We ran r2SCAN on monoclinic IrB₂H in P2/c, monoclinic and found that its shear modulus μ is 33 GPa and its E is 82 GPa.